Simulation summary

crystal	symmetry	method	result
Hf2AsTe2	R-3m	r²SCAN+rVV10	ρ × λ (worst axis) 127 ×10⁻¹⁶ Ω m²
NbFe2Pt8	C2/m	r2SCAN	ρ × λ (worst axis) 22.3 ×10⁻¹⁶ Ω m²; spin polarization of the current 13 %
CoPdGe4	R-3m	r2SCAN	ρ × λ (worst axis) 21.2 ×10⁻¹⁶ Ω m²
TaRuPd2	P4/mmm	r2SCAN	ρ × λ (worst axis) 16.3 ×10⁻¹⁶ Ω m²
MnAu2Zn8	Immm	r2SCAN	ρ × λ (worst axis) 18.0 ×10⁻¹⁶ Ω m²; spin polarization of the current 41 %
PdPt2	I4/mmm	r2SCAN	ρ × λ (worst axis) 4.97 ×10⁻¹⁶ Ω m²; spin polarization of the current -8 %
Sr2Au4ZnSi3	P-4m2	r2SCAN	ρ × λ (worst axis) 18.5 ×10⁻¹⁶ Ω m²
Hf2NbCo	P4/mmm	r2SCAN	ρ × λ (worst axis) 24.5 ×10⁻¹⁶ Ω m²; spin polarization of the current -13 %